{"formula": "AlHg2CuTe4", "sg": "I-4", "case": "temperature: 300, mass of: Hg, mass: 112.4", "xc": "Boltzmann equation in r2SCAN+rVV10, with Hg's mass set to 112.4", "share of the lattice thermal conductivity that is tunnelling between modes at 300 K by the Boltzmann equation in r2SCAN, with one element's mass changed [%]": 5.38, "share of the heat-carrying phonons' scattering that is by four-phonon collisions at 300 K by the Boltzmann equation in r2SCAN, with one element's mass changed [%]": 28.4, "free path beyond which half of the heat is carried at 300 K by the Boltzmann equation in r2SCAN, with one element's mass changed [nm]": 73.8, "lattice thermal conductivity along a at 300 K by the Boltzmann equation in r2SCAN, with one element's mass changed [W/(m K)]": 1.66, "lattice thermal conductivity along b at 300 K by the Boltzmann equation in r2SCAN, with one element's mass changed [W/(m K)]": 1.66, "lattice thermal conductivity along c at 300 K by the Boltzmann equation in r2SCAN, with one element's mass changed [W/(m K)]": 1.62}
{"formula": "wurtzite-derived orthorhombic SnZnN2", "sg": "Pna21", "case": "temperature: 300, mass of: Sn, mass: 28.1", "xc": "Boltzmann equation in r2SCAN, with Sn's mass set to 28.1", "share of the lattice thermal conductivity that is tunnelling between modes at 300 K by the Boltzmann equation in r2SCAN, with one element's mass changed [%]": 0.52, "share of the heat-carrying phonons' scattering that is by four-phonon collisions at 300 K by the Boltzmann equation in r2SCAN, with one element's mass changed [%]": 4.6, "free path beyond which half of the heat is carried at 300 K by the Boltzmann equation in r2SCAN, with one element's mass changed [nm]": 416.3, "lattice thermal conductivity along a at 300 K by the Boltzmann equation in r2SCAN, with one element's mass changed [W/(m K)]": 33.73, "lattice thermal conductivity along b at 300 K by the Boltzmann equation in r2SCAN, with one element's mass changed [W/(m K)]": 34.27, "lattice thermal conductivity along c at 300 K by the Boltzmann equation in r2SCAN, with one element's mass changed [W/(m K)]": 37.03}
{"formula": "ordered Mg0.5Hg0.5Se", "sg": "Pmn21", "case": "temperature: 300, mass of: Hg, mass: 112.4", "xc": "Boltzmann equation in r2SCAN+rVV10, with Hg's mass set to 112.4", "share of the lattice thermal conductivity that is tunnelling between modes at 300 K by the Boltzmann equation in r2SCAN, with one element's mass changed [%]": 13.05, "share of the heat-carrying phonons' scattering that is by four-phonon collisions at 300 K by the Boltzmann equation in r2SCAN, with one element's mass changed [%]": 35.8, "free path beyond which half of the heat is carried at 300 K by the Boltzmann equation in r2SCAN, with one element's mass changed [nm]": 7.3, "lattice thermal conductivity along a at 300 K by the Boltzmann equation in r2SCAN, with one element's mass changed [W/(m K)]": 1.27, "lattice thermal conductivity along b at 300 K by the Boltzmann equation in r2SCAN, with one element's mass changed [W/(m K)]": 0.65, "lattice thermal conductivity along c at 300 K by the Boltzmann equation in r2SCAN, with one element's mass changed [W/(m K)]": 0.88}
{"formula": "ZnGeAsP", "sg": "I212121", "case": "temperature: 300, mass of: As, mass: 31.0", "xc": "Boltzmann equation in r2SCAN, with As's mass set to 31", "share of the lattice thermal conductivity that is tunnelling between modes at 300 K by the Boltzmann equation in r2SCAN, with one element's mass changed [%]": 0.37, "share of the heat-carrying phonons' scattering that is by four-phonon collisions at 300 K by the Boltzmann equation in r2SCAN, with one element's mass changed [%]": 10.7, "free path beyond which half of the heat is carried at 300 K by the Boltzmann equation in r2SCAN, with one element's mass changed [nm]": 377.2, "lattice thermal conductivity along a at 300 K by the Boltzmann equation in r2SCAN, with one element's mass changed [W/(m K)]": 32.18, "lattice thermal conductivity along b at 300 K by the Boltzmann equation in r2SCAN, with one element's mass changed [W/(m K)]": 34.40, "lattice thermal conductivity along c at 300 K by the Boltzmann equation in r2SCAN, with one element's mass changed [W/(m K)]": 35.08}
{"formula": "B3 BeS", "case": "temperature: 300, mass of: Be, mass: 6.4", "xc": "Boltzmann equation in r2SCAN, with Be's mass set to 6.4", "share of the lattice thermal conductivity that is tunnelling between modes at 300 K by the Boltzmann equation in r2SCAN, with one element's mass changed [%]": 0.00, "share of the heat-carrying phonons' scattering that is by four-phonon collisions at 300 K by the Boltzmann equation in r2SCAN, with one element's mass changed [%]": 9.0, "free path beyond which half of the heat is carried at 300 K by the Boltzmann equation in r2SCAN, with one element's mass changed [nm]": 263.2, "lattice thermal conductivity along a at 300 K by the Boltzmann equation in r2SCAN, with one element's mass changed [W/(m K)]": 228.42, "lattice thermal conductivity along b at 300 K by the Boltzmann equation in r2SCAN, with one element's mass changed [W/(m K)]": 228.42, "lattice thermal conductivity along c at 300 K by the Boltzmann equation in r2SCAN, with one element's mass changed [W/(m K)]": 228.42}
{"formula": "HgCd2O3", "sg": "R-3m", "case": "temperature: 300, mass of: Hg, mass: 50.0", "xc": "Boltzmann equation in r2SCAN, with Hg's mass set to 50", "share of the lattice thermal conductivity that is tunnelling between modes at 300 K by the Boltzmann equation in r2SCAN, with one element's mass changed [%]": 5.05, "share of the heat-carrying phonons' scattering that is by four-phonon collisions at 300 K by the Boltzmann equation in r2SCAN, with one element's mass changed [%]": 9.1, "free path beyond which half of the heat is carried at 300 K by the Boltzmann equation in r2SCAN, with one element's mass changed [nm]": 30.8, "lattice thermal conductivity along a at 300 K by the Boltzmann equation in r2SCAN, with one element's mass changed [W/(m K)]": 5.66, "lattice thermal conductivity along b at 300 K by the Boltzmann equation in r2SCAN, with one element's mass changed [W/(m K)]": 5.66, "lattice thermal conductivity along c at 300 K by the Boltzmann equation in r2SCAN, with one element's mass changed [W/(m K)]": 7.90}
{"formula": "Bi2CaTe4", "sg": "R-3m", "case": "temperature: 300, mass of: Ca, mass: 24.3", "xc": "Boltzmann equation in r2SCAN+rVV10, with Ca's mass set to 24.3", "share of the lattice thermal conductivity that is tunnelling between modes at 300 K by the Boltzmann equation in r2SCAN, with one element's mass changed [%]": 4.36, "share of the heat-carrying phonons' scattering that is by four-phonon collisions at 300 K by the Boltzmann equation in r2SCAN, with one element's mass changed [%]": 10.0, "free path beyond which half of the heat is carried at 300 K by the Boltzmann equation in r2SCAN, with one element's mass changed [nm]": 27.1, "lattice thermal conductivity along a at 300 K by the Boltzmann equation in r2SCAN, with one element's mass changed [W/(m K)]": 2.76, "lattice thermal conductivity along b at 300 K by the Boltzmann equation in r2SCAN, with one element's mass changed [W/(m K)]": 2.76, "lattice thermal conductivity along c at 300 K by the Boltzmann equation in r2SCAN, with one element's mass changed [W/(m K)]": 0.85}
{"formula": "SnBeCu2Te4", "sg": "I-4", "case": "temperature: 300, mass of: Be, mass: 65.4", "xc": "Boltzmann equation in r2SCAN+rVV10, with Be's mass set to 65.4", "share of the lattice thermal conductivity that is tunnelling between modes at 300 K by the Boltzmann equation in r2SCAN, with one element's mass changed [%]": 0.83, "share of the heat-carrying phonons' scattering that is by four-phonon collisions at 300 K by the Boltzmann equation in r2SCAN, with one element's mass changed [%]": 13.6, "free path beyond which half of the heat is carried at 300 K by the Boltzmann equation in r2SCAN, with one element's mass changed [nm]": 118.3, "lattice thermal conductivity along a at 300 K by the Boltzmann equation in r2SCAN, with one element's mass changed [W/(m K)]": 9.65, "lattice thermal conductivity along b at 300 K by the Boltzmann equation in r2SCAN, with one element's mass changed [W/(m K)]": 9.65, "lattice thermal conductivity along c at 300 K by the Boltzmann equation in r2SCAN, with one element's mass changed [W/(m K)]": 8.41}
{"formula": "4H-SnS2", "sg": "P63mc", "case": "temperature: 300, mass of: Sn, mass: 207.2", "xc": "Boltzmann equation in r2SCAN+rVV10, with Sn's mass set to 207.2", "share of the lattice thermal conductivity that is tunnelling between modes at 300 K by the Boltzmann equation in r2SCAN, with one element's mass changed [%]": 0.71, "share of the heat-carrying phonons' scattering that is by four-phonon collisions at 300 K by the Boltzmann equation in r2SCAN, with one element's mass changed [%]": 4.6, "free path beyond which half of the heat is carried at 300 K by the Boltzmann equation in r2SCAN, with one element's mass changed [nm]": 66.1, "lattice thermal conductivity along a at 300 K by the Boltzmann equation in r2SCAN, with one element's mass changed [W/(m K)]": 14.59, "lattice thermal conductivity along b at 300 K by the Boltzmann equation in r2SCAN, with one element's mass changed [W/(m K)]": 14.59, "lattice thermal conductivity along c at 300 K by the Boltzmann equation in r2SCAN, with one element's mass changed [W/(m K)]": 1.58}
{"formula": "tetragonal ZrOS", "sg": "P4/nmm", "case": "temperature: 300, grain: 20, mass of: S, mass: 16.0", "xc": "Boltzmann equation in r2SCAN, with S's mass set to 16", "share of the lattice thermal conductivity that is tunnelling between modes at 300 K by the Boltzmann equation in r2SCAN, with one element's mass changed [%]": 1.42, "share of the heat-carrying phonons' scattering that is by four-phonon collisions at 300 K by the Boltzmann equation in r2SCAN, with one element's mass changed [%]": 2.5, "free path beyond which half of the heat is carried at 300 K by the Boltzmann equation in r2SCAN, with one element's mass changed [nm]": 47.9, "lattice thermal conductivity along a at 300 K by the Boltzmann equation in r2SCAN, with one element's mass changed [W/(m K)]": 20.43, "lattice thermal conductivity along b at 300 K by the Boltzmann equation in r2SCAN, with one element's mass changed [W/(m K)]": 20.43, "lattice thermal conductivity along c at 300 K by the Boltzmann equation in r2SCAN, with one element's mass changed [W/(m K)]": 12.82}
{"formula": "Zr3Y4O12", "sg": "P-1", "case": "temperature: 300, grain: 20, mass of: Y, mass: 45.0", "xc": "Boltzmann equation in r2SCAN, with Y's mass set to 45", "share of the lattice thermal conductivity that is tunnelling between modes at 300 K by the Boltzmann equation in r2SCAN, with one element's mass changed [%]": 9.39, "share of the heat-carrying phonons' scattering that is by four-phonon collisions at 300 K by the Boltzmann equation in r2SCAN, with one element's mass changed [%]": 3.6, "free path beyond which half of the heat is carried at 300 K by the Boltzmann equation in r2SCAN, with one element's mass changed [nm]": 50.4, "lattice thermal conductivity along a at 300 K by the Boltzmann equation in r2SCAN, with one element's mass changed [W/(m K)]": 6.06, "lattice thermal conductivity along b at 300 K by the Boltzmann equation in r2SCAN, with one element's mass changed [W/(m K)]": 7.50, "lattice thermal conductivity along c at 300 K by the Boltzmann equation in r2SCAN, with one element's mass changed [W/(m K)]": 5.42}
{"formula": "CsPd2O3", "sg": "R-3m", "case": "temperature: 300, grain: 20, mass of: Cs, mass: 23.0", "xc": "Boltzmann equation in r2SCAN, with Cs's mass set to 23", "share of the lattice thermal conductivity that is tunnelling between modes at 300 K by the Boltzmann equation in r2SCAN, with one element's mass changed [%]": 1.93, "share of the heat-carrying phonons' scattering that is by four-phonon collisions at 300 K by the Boltzmann equation in r2SCAN, with one element's mass changed [%]": 8.1, "free path beyond which half of the heat is carried at 300 K by the Boltzmann equation in r2SCAN, with one element's mass changed [nm]": 60.6, "lattice thermal conductivity along a at 300 K by the Boltzmann equation in r2SCAN, with one element's mass changed [W/(m K)]": 15.85, "lattice thermal conductivity along b at 300 K by the Boltzmann equation in r2SCAN, with one element's mass changed [W/(m K)]": 15.85, "lattice thermal conductivity along c at 300 K by the Boltzmann equation in r2SCAN, with one element's mass changed [W/(m K)]": 3.16}
{"formula": "PSe2", "sg": "P21", "case": "temperature: 300, mass of: P, mass: 74.9", "xc": "Boltzmann equation in r2SCAN+rVV10, with P's mass set to 74.9", "share of the lattice thermal conductivity that is tunnelling between modes at 300 K by the Boltzmann equation in r2SCAN, with one element's mass changed [%]": 8.00, "share of the heat-carrying phonons' scattering that is by four-phonon collisions at 300 K by the Boltzmann equation in r2SCAN, with one element's mass changed [%]": 7.0, "free path beyond which half of the heat is carried at 300 K by the Boltzmann equation in r2SCAN, with one element's mass changed [nm]": 19.7, "lattice thermal conductivity along a at 300 K by the Boltzmann equation in r2SCAN, with one element's mass changed [W/(m K)]": 0.92, "lattice thermal conductivity along b at 300 K by the Boltzmann equation in r2SCAN, with one element's mass changed [W/(m K)]": 0.64, "lattice thermal conductivity along c at 300 K by the Boltzmann equation in r2SCAN, with one element's mass changed [W/(m K)]": 0.91}
{"formula": "orthorhombic MgGeN2", "case": "temperature: 300, mass of: Mg, mass: 72.6", "xc": "Boltzmann equation in r2SCAN, with Mg's mass set to 72.6", "share of the lattice thermal conductivity that is tunnelling between modes at 300 K by the Boltzmann equation in r2SCAN, with one element's mass changed [%]": 0.41, "share of the heat-carrying phonons' scattering that is by four-phonon collisions at 300 K by the Boltzmann equation in r2SCAN, with one element's mass changed [%]": 2.4, "free path beyond which half of the heat is carried at 300 K by the Boltzmann equation in r2SCAN, with one element's mass changed [nm]": 325.6, "lattice thermal conductivity along a at 300 K by the Boltzmann equation in r2SCAN, with one element's mass changed [W/(m K)]": 50.10, "lattice thermal conductivity along b at 300 K by the Boltzmann equation in r2SCAN, with one element's mass changed [W/(m K)]": 51.59, "lattice thermal conductivity along c at 300 K by the Boltzmann equation in r2SCAN, with one element's mass changed [W/(m K)]": 53.19}
{"formula": "InMg2AgTe4", "sg": "I-42m", "case": "temperature: 300, mass of: Mg, mass: 200.6", "xc": "Boltzmann equation in r2SCAN, with Mg's mass set to 200.6", "share of the lattice thermal conductivity that is tunnelling between modes at 300 K by the Boltzmann equation in r2SCAN, with one element's mass changed [%]": 2.39, "share of the heat-carrying phonons' scattering that is by four-phonon collisions at 300 K by the Boltzmann equation in r2SCAN, with one element's mass changed [%]": 25.6, "free path beyond which half of the heat is carried at 300 K by the Boltzmann equation in r2SCAN, with one element's mass changed [nm]": 190.6, "lattice thermal conductivity along a at 300 K by the Boltzmann equation in r2SCAN, with one element's mass changed [W/(m K)]": 3.17, "lattice thermal conductivity along b at 300 K by the Boltzmann equation in r2SCAN, with one element's mass changed [W/(m K)]": 3.17, "lattice thermal conductivity along c at 300 K by the Boltzmann equation in r2SCAN, with one element's mass changed [W/(m K)]": 3.27}
{"formula": "BaTe2", "sg": "I4/mcm", "case": "temperature: 300, mass of: Ba, mass: 40.0", "xc": "Boltzmann equation in r2SCAN, with Ba's mass set to 40", "share of the lattice thermal conductivity that is tunnelling between modes at 300 K by the Boltzmann equation in r2SCAN, with one element's mass changed [%]": 4.00, "share of the heat-carrying phonons' scattering that is by four-phonon collisions at 300 K by the Boltzmann equation in r2SCAN, with one element's mass changed [%]": 16.0, "free path beyond which half of the heat is carried at 300 K by the Boltzmann equation in r2SCAN, with one element's mass changed [nm]": 14.3, "lattice thermal conductivity along a at 300 K by the Boltzmann equation in r2SCAN, with one element's mass changed [W/(m K)]": 1.80, "lattice thermal conductivity along b at 300 K by the Boltzmann equation in r2SCAN, with one element's mass changed [W/(m K)]": 1.80, "lattice thermal conductivity along c at 300 K by the Boltzmann equation in r2SCAN, with one element's mass changed [W/(m K)]": 1.74}
{"formula": "monoclinic Cu2SiS3", "sg": "Cc", "case": "temperature: 300, mass of: S, mass: 127.6", "xc": "Boltzmann equation in r2SCAN, with S's mass set to 127.6", "share of the lattice thermal conductivity that is tunnelling between modes at 300 K by the Boltzmann equation in r2SCAN, with one element's mass changed [%]": 3.44, "share of the heat-carrying phonons' scattering that is by four-phonon collisions at 300 K by the Boltzmann equation in r2SCAN, with one element's mass changed [%]": 10.9, "free path beyond which half of the heat is carried at 300 K by the Boltzmann equation in r2SCAN, with one element's mass changed [nm]": 118.3, "lattice thermal conductivity along a at 300 K by the Boltzmann equation in r2SCAN, with one element's mass changed [W/(m K)]": 4.63, "lattice thermal conductivity along b at 300 K by the Boltzmann equation in r2SCAN, with one element's mass changed [W/(m K)]": 4.08, "lattice thermal conductivity along c at 300 K by the Boltzmann equation in r2SCAN, with one element's mass changed [W/(m K)]": 4.77}
{"formula": "CdHgMg2S4", "sg": "I-42m", "case": "temperature: 300, mass of: Cd, mass: 65.4", "xc": "Boltzmann equation in r2SCAN, with Cd's mass set to 65.4", "share of the lattice thermal conductivity that is tunnelling between modes at 300 K by the Boltzmann equation in r2SCAN, with one element's mass changed [%]": 4.00, "share of the heat-carrying phonons' scattering that is by four-phonon collisions at 300 K by the Boltzmann equation in r2SCAN, with one element's mass changed [%]": 27.0, "free path beyond which half of the heat is carried at 300 K by the Boltzmann equation in r2SCAN, with one element's mass changed [nm]": 17.2, "lattice thermal conductivity along a at 300 K by the Boltzmann equation in r2SCAN, with one element's mass changed [W/(m K)]": 4.26, "lattice thermal conductivity along b at 300 K by the Boltzmann equation in r2SCAN, with one element's mass changed [W/(m K)]": 4.26, "lattice thermal conductivity along c at 300 K by the Boltzmann equation in r2SCAN, with one element's mass changed [W/(m K)]": 2.17}
{"formula": "Ga2Si2O7", "sg": "C2/c", "case": "temperature: 300, grain: 50, mass of: O, mass: 70.0", "xc": "Boltzmann equation in r2SCAN, with O's mass set to 70", "share of the lattice thermal conductivity that is tunnelling between modes at 300 K by the Boltzmann equation in r2SCAN, with one element's mass changed [%]": 6.35, "share of the heat-carrying phonons' scattering that is by four-phonon collisions at 300 K by the Boltzmann equation in r2SCAN, with one element's mass changed [%]": 10.2, "free path beyond which half of the heat is carried at 300 K by the Boltzmann equation in r2SCAN, with one element's mass changed [nm]": 70.9, "lattice thermal conductivity along a at 300 K by the Boltzmann equation in r2SCAN, with one element's mass changed [W/(m K)]": 6.21, "lattice thermal conductivity along b at 300 K by the Boltzmann equation in r2SCAN, with one element's mass changed [W/(m K)]": 5.55, "lattice thermal conductivity along c at 300 K by the Boltzmann equation in r2SCAN, with one element's mass changed [W/(m K)]": 7.57}
{"formula": "Na3OI", "sg": "Pm-3m", "case": "temperature: 300, mass of: I, mass: 79.9", "xc": "Boltzmann equation in r2SCAN, with I's mass set to 79.9", "share of the lattice thermal conductivity that is tunnelling between modes at 300 K by the Boltzmann equation in r2SCAN, with one element's mass changed [%]": 7.31, "share of the heat-carrying phonons' scattering that is by four-phonon collisions at 300 K by the Boltzmann equation in r2SCAN, with one element's mass changed [%]": 19.6, "free path beyond which half of the heat is carried at 300 K by the Boltzmann equation in r2SCAN, with one element's mass changed [nm]": 7.4, "lattice thermal conductivity along a at 300 K by the Boltzmann equation in r2SCAN, with one element's mass changed [W/(m K)]": 2.76, "lattice thermal conductivity along b at 300 K by the Boltzmann equation in r2SCAN, with one element's mass changed [W/(m K)]": 2.76, "lattice thermal conductivity along c at 300 K by the Boltzmann equation in r2SCAN, with one element's mass changed [W/(m K)]": 2.76}
{"formula": "In2Te2S", "sg": "Cc", "case": "temperature: 300, mass of: S, mass: 127.6", "xc": "Boltzmann equation in r2SCAN+rVV10, with S's mass set to 127.6", "share of the lattice thermal conductivity that is tunnelling between modes at 300 K by the Boltzmann equation in r2SCAN, with one element's mass changed [%]": 3.54, "share of the heat-carrying phonons' scattering that is by four-phonon collisions at 300 K by the Boltzmann equation in r2SCAN, with one element's mass changed [%]": 18.5, "free path beyond which half of the heat is carried at 300 K by the Boltzmann equation in r2SCAN, with one element's mass changed [nm]": 58.5, "lattice thermal conductivity along a at 300 K by the Boltzmann equation in r2SCAN, with one element's mass changed [W/(m K)]": 2.08, "lattice thermal conductivity along b at 300 K by the Boltzmann equation in r2SCAN, with one element's mass changed [W/(m K)]": 1.37, "lattice thermal conductivity along c at 300 K by the Boltzmann equation in r2SCAN, with one element's mass changed [W/(m K)]": 2.13}
{"formula": "SrP", "sg": "P-62m", "case": "temperature: 300, mass of: P, mass: 74.9", "xc": "Boltzmann equation in r2SCAN, with P's mass set to 74.9", "share of the lattice thermal conductivity that is tunnelling between modes at 300 K by the Boltzmann equation in r2SCAN, with one element's mass changed [%]": 4.36, "share of the heat-carrying phonons' scattering that is by four-phonon collisions at 300 K by the Boltzmann equation in r2SCAN, with one element's mass changed [%]": 7.6, "free path beyond which half of the heat is carried at 300 K by the Boltzmann equation in r2SCAN, with one element's mass changed [nm]": 27.2, "lattice thermal conductivity along a at 300 K by the Boltzmann equation in r2SCAN, with one element's mass changed [W/(m K)]": 4.24, "lattice thermal conductivity along b at 300 K by the Boltzmann equation in r2SCAN, with one element's mass changed [W/(m K)]": 4.24, "lattice thermal conductivity along c at 300 K by the Boltzmann equation in r2SCAN, with one element's mass changed [W/(m K)]": 4.09}
{"formula": "MgCa2Li4Si2N6", "sg": "C2/m", "case": "temperature: 300, mass of: Li, mass: 1.0", "xc": "Boltzmann equation in r2SCAN, with Li's mass set to 1", "share of the lattice thermal conductivity that is tunnelling between modes at 300 K by the Boltzmann equation in r2SCAN, with one element's mass changed [%]": 3.00, "share of the heat-carrying phonons' scattering that is by four-phonon collisions at 300 K by the Boltzmann equation in r2SCAN, with one element's mass changed [%]": 8.0, "free path beyond which half of the heat is carried at 300 K by the Boltzmann equation in r2SCAN, with one element's mass changed [nm]": 39.9, "lattice thermal conductivity along a at 300 K by the Boltzmann equation in r2SCAN, with one element's mass changed [W/(m K)]": 12.73, "lattice thermal conductivity along b at 300 K by the Boltzmann equation in r2SCAN, with one element's mass changed [W/(m K)]": 10.40, "lattice thermal conductivity along c at 300 K by the Boltzmann equation in r2SCAN, with one element's mass changed [W/(m K)]": 12.03}
{"formula": "Ga2CuAsS2", "sg": "I-4m2", "case": "temperature: 300, mass of: Cu, mass: 107.9", "xc": "Boltzmann equation in r2SCAN, with Cu's mass set to 107.9", "share of the lattice thermal conductivity that is tunnelling between modes at 300 K by the Boltzmann equation in r2SCAN, with one element's mass changed [%]": 1.20, "share of the heat-carrying phonons' scattering that is by four-phonon collisions at 300 K by the Boltzmann equation in r2SCAN, with one element's mass changed [%]": 13.6, "free path beyond which half of the heat is carried at 300 K by the Boltzmann equation in r2SCAN, with one element's mass changed [nm]": 124.6, "lattice thermal conductivity along a at 300 K by the Boltzmann equation in r2SCAN, with one element's mass changed [W/(m K)]": 8.77, "lattice thermal conductivity along b at 300 K by the Boltzmann equation in r2SCAN, with one element's mass changed [W/(m K)]": 8.77, "lattice thermal conductivity along c at 300 K by the Boltzmann equation in r2SCAN, with one element's mass changed [W/(m K)]": 5.04}